{"formula": "Mn₃Rh(111)", "sg": "Pm3̄m", "case": "d_slab = 8.2 Å", "xc": "hybrid DFT (HSE06)", "calculated bandgap [eV]": 0.00}
{"formula": "HfPd8Al2", "sg": "Immm", "case": "(001) surface, 18.2 Å film", "xc": "HSEsol", "calculated bandgap [eV]": 0.00}
{"formula": "Ag₄CdHgSn₂S₄Se₄", "sg": "P1", "xc": "TPSSh", "calculated bandgap [eV]": 0.68}
{"formula": "Ba₂Ca₂Sn₂AsP₃", "sg": "Cm", "xc": "HLE16", "calculated bandgap [eV]": 1.12}
{"formula": "Hf2CoGe2", "sg": "P4/mbm", "case": "(100) surface, 12.4 Å film", "xc": "hybrid DFT (HSE06)", "calculated bandgap [eV]": 0.00}
{"formula": "MnRhNiGa", "sg": "F-43m", "case": "(110) surface, 6.2 Å film", "xc": "hybrid DFT (HSE06)", "calculated bandgap [eV]": 0.00}
{"formula": "Sc₂TiRu₃Si₃(010)", "sg": "Amm2", "case": "d_slab = 5.8 Å", "xc": "hybrid DFT (HSE06)", "calculated bandgap [eV]": 0.00}
{"formula": "La₃RhPt₂Sn₃(101̄0)", "sg": "P6̄2m", "case": "d_slab = 6.6 Å", "xc": "DFT (r2SCAN)", "calculated bandgap [eV]": 0.00}